Computed values

- lead-doped R3m InGaZnO4 with a dopant concentration of 3.1×10²¹ cm⁻³ (25% of the gallium sites), gallium and zinc occupying different crystal layers, neutral dopant superlattice, r2SCAN cell parameters of the undoped host, SOC excluded: TASK on r²SCAN geometries (remark: not checked against measurements; its carriers are neither clearly free nor bound) calculated mean energy of the minority-spin impurity band in the gap (above the valence band edge) 2.53 eV, calculated bottom of the minority-spin impurity band in the gap (above the valence band edge) 1.50 eV, calculated top of the minority-spin impurity band in the gap (above the valence band edge) 2.85 eV, filling of the minority-spin impurity band in the gap 13 %, share on Pb of the minority-spin impurity band in the gap 36 %, share on Pb's neighbors of the minority-spin impurity band in the gap 49 %
- Si (Fd-3m) with Mg on 0.781% of the Si sites (3.9×10²⁰ cm⁻³), periodic array of neutral dopants, at the undoped r2SCAN lattice, no spin-orbit coupling: DFT (r2SCAN) (remark: not checked against measurements; its carriers are neither clearly free nor bound; the valence band edge is ill-defined) calculated mean energy of the minority-spin impurity band in the gap (above the valence band edge) 0.33 eV, calculated bottom of the minority-spin impurity band in the gap (above the valence band edge) 0.22 eV, calculated top of the minority-spin impurity band in the gap (above the valence band edge) 0.46 eV, filling of the minority-spin impurity band in the gap 6 %, share on Mg of the minority-spin impurity band in the gap 6 %, share on Mg's neighbors of the minority-spin impurity band in the gap 35 %